DFT results

Formula  Symmetry  Method  Result  measured
cubic CrKFr₂F₆  Fm3̄m  r2SCAN+U  average volume per atom 19 Å³/atom  -
tetragonal Ni₉NbAs₂  P4/mmm  r²SCAN  site-resolved magnetic moment (As) 0.06 μB  -
Fe2Si  P-62m  r²SCAN  enthalpy of formation -0.2 eV atom⁻¹  Fe2Si (phase not stated): formation enthalpy = -77.9 kJ/mol
rhombohedral PtKF₆  R3̄  r²SCAN  volume dependence of the magnetic moment, ∂ln m/∂ln V 0.01; bulk modulus 21.6 GPa  -
tetragonal Al₈Mn₄Sc  I4/mmm  r²SCAN  stiffness matrix element C11 243 GPa; stiffness matrix element C12 31.0 GPa; stiffness matrix element C13 34.4 GPa; stiffness matrix element C33 205 GPa; stiffness matrix element C44 76.3 GPa; stiffness matrix element C66 76.7 GPa  -
triclinic Sb₅P₆O₂₄  P1  r²SCAN  electron density-of-states effective mass 6.5 m_0; N_c at room temperature 4.1e+20 cm^-3; energy offset of the next same-spin conduction band 1.73 eV; separation between the spin-up and spin-down conduction band minima 1.76 eV; effective mass of holes 26 m_0; density of states effective mass of holes 9.6 m_0  -
tetragonal Cd₂SiS₄  I4̄2m  r2SCAN+rVV10  stiffness matrix element C11 54.4 GPa; stiffness matrix element C12 25.6 GPa; stiffness matrix element C13 35.3 GPa; stiffness matrix element C33 48.4 GPa; stiffness matrix element C44 23.1 GPa; stiffness matrix element C66 15.7 GPa  -
trigonal MnCoIO₆  P3̄1c  r2SCAN+U  ⟨V_Bader⟩(Co) 7.1 Å3; ⟨V_Bader⟩(Mn) 10.1 Å3; ⟨V_Bader⟩(I) 8.6 Å3; ⟨V_Bader⟩(O) 12.2 Å3  -
Ni2FeO2(BO3)  Pbam  r2SCAN+U  average Bader charge of Ni 1.35 e; average Bader charge of Fe 1.93 e; average Bader charge of B 2.41 e; average Bader charge of O -1.41 e  -
tetragonal SnCu₈S₈  P4̄m2  r²SCAN  bulk modulus 85 GPa  -
cubic In₂Sc₆CO  Fm3̄m  r²SCAN  reflectance at 450 nm 50 %; reflectance at 550 nm 46 %; reflectance at 633 nm 52 %; reflectance at 650 nm 52 %  -
Ti6PdSb2  P-62m  r²SCAN  per-atom electron population of the occupied Sb(5p) states 3.8; Sb 5p-band center vs. E_F (occupied states) -3.90 eV  -
Mg3Ni2Ga  Fd-3m  r²SCAN  electronic DOS at the Fermi energy 0.42 per eV per atom  -
tetragonal Zn₄MoHf₅  P4/mmm  r²SCAN  C_abs/V of a small sphere in water (400–700 nm) 12 μm²/μm³; C_abs/V of a small sphere in water (700–1350 nm) 5.1 μm²/μm³  -
tetragonal Pu₂KF₆  I4/mmm  r2SCAN+U  ⟨V_Bader⟩(K) 18.4 Å3; ⟨V_Bader⟩(Pu) 20.1 Å3; ⟨V_Bader⟩(F) 15.1 Å3  -
monoclinic Sc₂Y₃S₇  Cm  r²SCAN  enthalpy of formation -2.3 eV atom⁻¹  -
monoclinic HfNa₂Se₃  C2/m  r2SCAN shifted to the HSE06 gap  calculated absorption onset relative to the band gap 0.46 eV; photon energy at which the direct absorption coefficient reaches 10 μm⁻¹ 3.00 eV; direct contribution to the absorption coefficient at 589 nm 0.00 per μm; limiting efficiency of a 0.5-micrometre-thick solar cell based on the direct absorption spectrum 5.2 %  -
Li3PuSe3  R-3  r2SCAN shifted to the HSE06 gap  RI (long-wavelength limit) 2.16; high-frequency dielectric constant ε_∞ 4.67; n(589 nm) 2.26; birefringence Δn at long wavelengths 0.036; 589 nm birefringence 0.071; photon energy at which the direct absorption coefficient reaches 1 μm⁻¹ 2.68 eV  -
rhombohedral Pd₇Ni₂Ca₃  R3̄m  r²SCAN  nearest-neighbour bond length d(Ni–Pd) 2.52 Å; minimum Pd–Pd interatomic distance 2.67 Å; nearest-neighbour bond length d(Ca–Pd) 3.09 Å; nearest-neighbour bond length d(Ca–Ni) 3.10 Å  -
monoclinic Zn₃Cr₄Zr₂C₃  C2/c  r²SCAN  per-atom electron population of the occupied Zr(4d) states 3.1; Zr 4d-band center vs. E_F (occupied states) -2.78 eV; per-atom electron population of the occupied Cr(3d) states 5.1; Cr 3d-band center vs. E_F (occupied states) -2.33 eV; per-atom electron population of the occupied Zn(3d) states 9.9; Zn 3d-band center vs. E_F (occupied states) -7.14 eV  -
tetragonal ordered Hg₀.₇₅Zn₀.₂₅Se  I4̄2m  r2SCAN+rVV10  stiffness matrix element C11 66.8 GPa; stiffness matrix element C12 48.6 GPa; stiffness matrix element C13 50.2 GPa; stiffness matrix element C33 67.9 GPa; stiffness matrix element C44 22.2 GPa; stiffness matrix element C66 24.0 GPa  -
rhombohedral GaSiTe  R3̄m  r2SCAN+rVV10  average Bader charge of Ga 0.51 e; average Bader charge of Si -0.01 e; average Bader charge of Te -0.49 e  -
tetragonal Au₂AgY₃  P4/mmm  r²SCAN  ⟨V_Bader⟩(Y) 16.1 Å3; ⟨V_Bader⟩(Ag) 29.6 Å3; ⟨V_Bader⟩(Au) 30.9 Å3  -
orthorhombic Al₂Au₃Sr  Cmcm  r²SCAN  interband imaginary permittivity ε″ at 0.5 eV 80; interband imaginary permittivity ε″ at 0.75 eV 42; interband imaginary permittivity ε″ at 1 eV 30; interband imaginary permittivity ε″ at 1.25 eV 25; interband imaginary permittivity ε″ at 1.5 eV 22; interband imaginary permittivity ε″ at 2 eV 15  -